Computed values

Formula, Symmetry, Theory, Band center of the strongest IR absorption [1/cm], Absolute infrared intensity of the most intense band [km/mol], sum of IR intensities [km/mol], Maximum polar-mode LO frequency ωLO [1/cm]
CuAl5S8, F-43m, DFT (r2SCAN), 390, 3554, 8172, 486
Sr2CuGaO3S, P4/nmm, DFT (r2SCAN), 313, 1302, 4659, 687
BaSi6N8, Imm2, DFT (r2SCAN), 852, 4870, 18511, 1191
Ruddlesden-Popper Ba3Zr2S7, I4/mmm, r2SCAN+rVV10 and r2SCAN, 351, 4183, 12293, 433
KSrAsO4·8H2O, I4_1md, DFT (r2SCAN), 3334, 5978, 29895, 3547
MgMoF6, R-3, r2SCAN+U and HSE06, 541, 1207, 2805, 692
La2CuFeO6, C2/m, r2SCAN+U and HSE06, 332, 1812, 10653, 642
Sr2MgAs2, Cmc2_1, r2SCAN+rVV10 and r2SCAN, 151, 263, 1397, 308
normal spinel MgGa2O4, -, DFT (r2SCAN), 380, 3206, 4308, 709
BiMgF5, C2/c, DFT (r2SCAN), 458, 757, 2476, 616
Bi4O3(BO3)2, P2_1/c, DFT (r2SCAN), 1254, 2346, 16035, 1330
Cs2HgI4, P21/m, r2SCAN+rVV10 and r2SCAN, 119, 52.8, 287, 143
Rb4Fe2O5, C2/c, r2SCAN+U and HSE06, 657, 1076, 4581, 766
Tl6SCl4, P4/mnc, r2SCAN+rVV10 and r2SCAN, 90, 1180, 3001, 242
Mg4MnTe5, I-4, r2SCAN+rVV10 and HSE06, 242, 640, 2366, 286
Ba3LaIrO6, R-3c, DFT (r2SCAN), 423, 2172, 7045, 533